DFT results

C6FI2N3O6 [C2], +2% uniaxial strain along [001] by rVV10 -> theoretical bandgap energy 1.7 eV